DFT results

HISS gives YFe4Si2 (P4_2/mnm, no. 136) a net magnetic moment of 1.5 μB/atom. HSE06 hybrid DFT predicts that the (110) surface of Fe3Co2Pt4Ni (Pmm2) (6.4 Å film) has a net magnetic moment of 1.7 μB/atom.